- ZnSb2 (P-3m1), on the lattice of CdSb2: HSEsol density of states within about 0.2 eV of the Fermi level 0.350 states/eV per atom, mean Fermi velocity 9.346 10⁵ m/s
- CrTiHf2N4 (Pmm2), -1.6% biaxial strain in the (100) plane: DFT-HSE06 theoretical band gap 0.0 eV
- Rh3Co2Ru3 (Pmm2): DFT-PBEsol volume 13 Å³/atom
- SrSbAsO6 (P312), +1.5% shear strain between [1-100] and [0001]: DFT-PBEsol onset of strong absorption (10 per μm) 4.160 eV, reflectance at 589 nm 11.19 %, refractive index at 589 nm 2.005, extinction coefficient at 589 nm 0.000, refractive index at 193 nm 1.940, extinction coefficient at 193 nm 0.229